Compound	System	Method	Result
pair of neutral C and Ca atoms in vacuum	lowest electronic state found	scalar-relativistic r²SCAN	highest occupied molecular orbital energy at a separation of 0.35 Å -4.11 eV; highest occupied molecular orbital energy at a separation of 0.4 Å -4.08 eV; highest occupied molecular orbital energy at a separation of 0.45 Å -4.27 eV; highest occupied molecular orbital energy at a separation of 0.5 Å -4.98 eV; highest occupied molecular orbital energy at a separation of 0.6 Å -5.59 eV; highest occupied molecular orbital energy at a separation of 0.7 Å -4.93 eV
pair of neutral Li atoms in vacuum	lowest electronic state found	scalar-relativistic r²SCAN	highest occupied molecular orbital energy at a separation of 1.2 Å -3.44 eV; highest occupied molecular orbital energy at a separation of 1.3 Å -3.29 eV; highest occupied molecular orbital energy at a separation of 1.4 Å -3.86 eV; highest occupied molecular orbital energy at a separation of 1.5 Å -3.78 eV; highest occupied molecular orbital energy at a separation of 1.6 Å -3.70 eV; highest occupied molecular orbital energy at a separation of 1.8 Å -3.57 eV
pair of neutral Li and Cr atoms in vacuum	lowest electronic state found	scalar-relativistic r²SCAN	highest occupied molecular orbital energy at a separation of 1.3 Å -4.12 eV; highest occupied molecular orbital energy at a separation of 1.4 Å -3.93 eV; highest occupied molecular orbital energy at a separation of 1.5 Å -3.80 eV; highest occupied molecular orbital energy at a separation of 1.6 Å -3.71 eV; highest occupied molecular orbital energy at a separation of 1.8 Å -3.60 eV; highest occupied molecular orbital energy at a separation of 2 Å -3.54 eV
pair of neutral Pd and Pb atoms in vacuum	lowest electronic state found	scalar-relativistic r²SCAN	highest occupied molecular orbital energy at a separation of 1.5 Å -4.11 eV; highest occupied molecular orbital energy at a separation of 1.6 Å -3.94 eV; highest occupied molecular orbital energy at a separation of 1.8 Å -4.26 eV; highest occupied molecular orbital energy at a separation of 2 Å -4.34 eV; highest occupied molecular orbital energy at a separation of 2.2 Å -4.32 eV; highest occupied molecular orbital energy at a separation of 2.4 Å -4.25 eV
an isolated pair of neutral Fe and Br atoms	lowest electronic state found	scalar-relativistic r²SCAN	highest occupied molecular orbital energy at a separation of 0.6 Å -4.47 eV; highest occupied molecular orbital energy at a separation of 0.7 Å -5.21 eV; highest occupied molecular orbital energy at a separation of 0.8 Å -5.53 eV; highest occupied molecular orbital energy at a separation of 0.9 Å -5.03 eV; highest occupied molecular orbital energy at a separation of 1 Å -4.72 eV; highest occupied molecular orbital energy at a separation of 1.1 Å -4.53 eV
an isolated pair of neutral Li and Te atoms	lowest electronic state found	scalar-relativistic r²SCAN	highest occupied molecular orbital energy at a separation of 1.4 Å -5.44 eV; highest occupied molecular orbital energy at a separation of 1.5 Å -5.79 eV; highest occupied molecular orbital energy at a separation of 1.6 Å -5.59 eV; highest occupied molecular orbital energy at a separation of 1.8 Å -5.26 eV; highest occupied molecular orbital energy at a separation of 2 Å -4.88 eV
an isolated pair of neutral Rh and Pb atoms	lowest electronic state found	scalar-relativistic r²SCAN	highest occupied molecular orbital energy at a separation of 0.9 Å -4.90 eV; highest occupied molecular orbital energy at a separation of 1 Å -5.94 eV; highest occupied molecular orbital energy at a separation of 1.1 Å -5.89 eV; highest occupied molecular orbital energy at a separation of 1.2 Å -5.31 eV; highest occupied molecular orbital energy at a separation of 1.3 Å -4.69 eV; highest occupied molecular orbital energy at a separation of 1.4 Å -3.58 eV
pair of neutral Kr and Nb atoms in vacuum	lowest electronic state found	scalar-relativistic r²SCAN	highest occupied molecular orbital energy at a separation of 1.3 Å -3.48 eV; highest occupied molecular orbital energy at a separation of 1.4 Å -3.64 eV; highest occupied molecular orbital energy at a separation of 1.5 Å -3.61 eV; highest occupied molecular orbital energy at a separation of 1.6 Å -3.39 eV; highest occupied molecular orbital energy at a separation of 1.8 Å -3.29 eV; highest occupied molecular orbital energy at a separation of 2 Å -3.26 eV
an isolated pair of neutral Ba atoms	lowest electronic state found	scalar-relativistic r²SCAN	highest occupied molecular orbital energy at a separation of 2.4 Å -2.62 eV; highest occupied molecular orbital energy at a separation of 2.6 Å -2.55 eV; highest occupied molecular orbital energy at a separation of 2.8 Å -2.55 eV; highest occupied molecular orbital energy at a separation of 3 Å -2.59 eV; highest occupied molecular orbital energy at a separation of 3.25 Å -2.58 eV
pair of neutral Ti and Cd atoms in vacuum	lowest electronic state found	scalar-relativistic r²SCAN	highest occupied molecular orbital energy at a separation of 0.7 Å -3.82 eV; highest occupied molecular orbital energy at a separation of 0.8 Å -3.84 eV; highest occupied molecular orbital energy at a separation of 0.9 Å -3.90 eV; highest occupied molecular orbital energy at a separation of 1 Å -4.21 eV; highest occupied molecular orbital energy at a separation of 1.1 Å -4.19 eV; highest occupied molecular orbital energy at a separation of 1.2 Å -4.02 eV
pair of neutral Zr and Lu atoms in vacuum	lowest electronic state found	scalar-relativistic r²SCAN	highest occupied molecular orbital energy at a separation of 0.35 Å -3.93 eV; highest occupied molecular orbital energy at a separation of 0.4 Å -4.14 eV; highest occupied molecular orbital energy at a separation of 0.45 Å -4.76 eV; highest occupied molecular orbital energy at a separation of 0.5 Å -5.16 eV; highest occupied molecular orbital energy at a separation of 0.6 Å -5.47 eV; highest occupied molecular orbital energy at a separation of 0.7 Å -5.09 eV
pair of neutral Zr and Cs atoms in vacuum	lowest electronic state found	scalar-relativistic r²SCAN	highest occupied molecular orbital energy at a separation of 1.4 Å -3.97 eV; highest occupied molecular orbital energy at a separation of 1.5 Å -3.62 eV; highest occupied molecular orbital energy at a separation of 1.6 Å -3.38 eV; highest occupied molecular orbital energy at a separation of 1.8 Å -3.36 eV; highest occupied molecular orbital energy at a separation of 2 Å -3.07 eV; highest occupied molecular orbital energy at a separation of 2.2 Å -2.92 eV
pair of neutral Ne and Lu atoms in vacuum	lowest electronic state found	scalar-relativistic r²SCAN	highest occupied molecular orbital energy at a separation of 0.6 Å -2.62 eV; highest occupied molecular orbital energy at a separation of 0.7 Å -2.75 eV; highest occupied molecular orbital energy at a separation of 0.8 Å -3.24 eV; highest occupied molecular orbital energy at a separation of 0.9 Å -3.63 eV; highest occupied molecular orbital energy at a separation of 1 Å -3.28 eV; highest occupied molecular orbital energy at a separation of 1.1 Å -2.70 eV
an isolated pair of neutral Cu and Cd atoms	lowest electronic state found	scalar-relativistic r²SCAN	highest occupied molecular orbital energy at a separation of 0.7 Å -4.38 eV; highest occupied molecular orbital energy at a separation of 0.8 Å -5.25 eV; highest occupied molecular orbital energy at a separation of 0.9 Å -5.63 eV; highest occupied molecular orbital energy at a separation of 1 Å -5.50 eV; highest occupied molecular orbital energy at a separation of 1.1 Å -4.35 eV; highest occupied molecular orbital energy at a separation of 1.2 Å -3.72 eV
pair of neutral K and Se atoms in vacuum	lowest electronic state found	scalar-relativistic r²SCAN	highest occupied molecular orbital energy at a separation of 0.2 Å -4.62 eV; highest occupied molecular orbital energy at a separation of 0.25 Å -5.29 eV; highest occupied molecular orbital energy at a separation of 0.3 Å -5.18 eV; highest occupied molecular orbital energy at a separation of 0.35 Å -5.06 eV; highest occupied molecular orbital energy at a separation of 0.4 Å -4.97 eV; highest occupied molecular orbital energy at a separation of 0.45 Å -4.03 eV
pair of neutral Ca and Ba atoms in vacuum	lowest electronic state found	scalar-relativistic r²SCAN	highest occupied molecular orbital energy at a separation of 2.2 Å -2.84 eV; highest occupied molecular orbital energy at a separation of 2.4 Å -2.87 eV; highest occupied molecular orbital energy at a separation of 2.6 Å -2.90 eV; highest occupied molecular orbital energy at a separation of 2.8 Å -2.87 eV; highest occupied molecular orbital energy at a separation of 3 Å -2.66 eV; highest occupied molecular orbital energy at a separation of 3.25 Å -2.43 eV
an isolated pair of neutral Mg and Au atoms	lowest electronic state found	scalar-relativistic r²SCAN	highest occupied molecular orbital energy at a separation of 0.6 Å -6.02 eV; highest occupied molecular orbital energy at a separation of 0.7 Å -5.29 eV; highest occupied molecular orbital energy at a separation of 0.8 Å -5.02 eV; highest occupied molecular orbital energy at a separation of 0.9 Å -4.98 eV; highest occupied molecular orbital energy at a separation of 1 Å -4.37 eV; highest occupied molecular orbital energy at a separation of 1.1 Å -4.12 eV
pair of neutral Ge and Se atoms in vacuum	lowest electronic state found	scalar-relativistic r²SCAN	highest occupied molecular orbital energy at a separation of 2 Å -6.84 eV
pair of neutral He and Rb atoms in vacuum	lowest electronic state found	scalar-relativistic r²SCAN	highest occupied molecular orbital energy at a separation of 0.3 Å -3.61 eV; highest occupied molecular orbital energy at a separation of 0.35 Å -3.47 eV; highest occupied molecular orbital energy at a separation of 0.4 Å -3.24 eV; highest occupied molecular orbital energy at a separation of 0.45 Å -3.05 eV; highest occupied molecular orbital energy at a separation of 0.5 Å -2.95 eV; highest occupied molecular orbital energy at a separation of 0.6 Å -2.93 eV
pair of neutral Cl atoms in vacuum	lowest electronic state found	scalar-relativistic r²SCAN	highest occupied molecular orbital energy at a separation of 1 Å -4.07 eV; highest occupied molecular orbital energy at a separation of 1.1 Å -4.39 eV; highest occupied molecular orbital energy at a separation of 1.2 Å -4.78 eV; highest occupied molecular orbital energy at a separation of 1.3 Å -5.20 eV; highest occupied molecular orbital energy at a separation of 1.4 Å -5.62 eV; highest occupied molecular orbital energy at a separation of 1.5 Å -6.03 eV
pair of neutral F and Sr atoms in vacuum	lowest electronic state found	scalar-relativistic r²SCAN	highest occupied molecular orbital energy at a separation of 1 Å -2.43 eV; highest occupied molecular orbital energy at a separation of 1.1 Å -2.46 eV; highest occupied molecular orbital energy at a separation of 1.2 Å -2.52 eV; highest occupied molecular orbital energy at a separation of 1.3 Å -2.59 eV; highest occupied molecular orbital energy at a separation of 1.4 Å -2.67 eV; highest occupied molecular orbital energy at a separation of 1.5 Å -2.78 eV
pair of neutral Ni and Ag atoms in vacuum	lowest electronic state found	scalar-relativistic r²SCAN	highest occupied molecular orbital energy at a separation of 0.3 Å -5.64 eV; highest occupied molecular orbital energy at a separation of 0.35 Å -3.50 eV; highest occupied molecular orbital energy at a separation of 0.4 Å -5.23 eV; highest occupied molecular orbital energy at a separation of 0.45 Å -5.13 eV; highest occupied molecular orbital energy at a separation of 0.5 Å -5.39 eV; highest occupied molecular orbital energy at a separation of 0.6 Å -5.17 eV
pair of neutral Cl and Ar atoms in vacuum	lowest electronic state found	scalar-relativistic r²SCAN	highest occupied molecular orbital energy at a separation of 1.6 Å -2.60 eV; highest occupied molecular orbital energy at a separation of 1.8 Å -4.40 eV; highest occupied molecular orbital energy at a separation of 2 Å -6.10 eV; highest occupied molecular orbital energy at a separation of 2.2 Å -7.41 eV; highest occupied molecular orbital energy at a separation of 2.4 Å -7.88 eV; highest occupied molecular orbital energy at a separation of 2.6 Å -8.04 eV